First-principles data

[r2SCAN+rVV10] ZrSnPtS6 (No. 156): density = 5.136 g/cm^3, mean nearest-neighbor separation = 2.508 angstrom, cell length a = 3.623 angstrom, c = 16.99 angstrom, average nearest-neighbor distance at the 6-coordinate Zr site = 2.555 angstrom
[DFT-PBEsol] AuFeClBr3 (No. 1): density = 4.921 g/cm^3, mean nearest-neighbor separation = 2.305 angstrom, cell length a = 5.804 angstrom, lattice constant b = 5.828 angstrom, c = 6.552 angstrom, average nearest-neighbor distance at the 4-coordinate Au site = 2.780 angstrom
[DFT-r2SCAN] Hg2Cd3Se3Te2 (R3m): density = 6.465 g/cm^3, mean nearest-neighbor separation = 2.717 angstrom, cell length a = 4.475 angstrom, c = 54.67 angstrom, average nearest-neighbor distance at the 4-coordinate Hg site = 2.737 angstrom
[r2SCAN+rVV10] As2SbTe3 (No. 164): density = 6.330 g/cm^3, mean nearest-neighbor separation = 2.875 angstrom, cell length a = 4.120 angstrom, c = 23.35 angstrom, average nearest-neighbor distance at the 6-coordinate As site = 2.919 angstrom